First-principles data

At the LAK on r2SCAN geometries level, Be-substituted 4H-SiC (P63mc, 2.78% of C atoms replaced, dopant density 1.3×10²¹ cm⁻³) (periodic supercell, dopant charge state q = 0, k site next to 4 Si, undoped r2SCAN cell parameters, site point group 3m, SOC not included) (remark: not checked against measurements; another form is close in energy, and other methods may prefer it; the valence band edge is ill-defined) shows a theoretical mean energy of the second-lowest minority-spin Be p level in the gap (above the valence band edge) of 1.56 eV, a theoretical bottom of the second-lowest minority-spin Be p level in the gap (above the valence band edge) of 1.03 eV, a theoretical top of the second-lowest minority-spin Be p level in the gap (above the valence band edge) of 2.02 eV, a filling of the second-lowest minority-spin Be p level in the gap of 2.0 % and a share on Be of the second-lowest minority-spin Be p level in the gap of 26 %.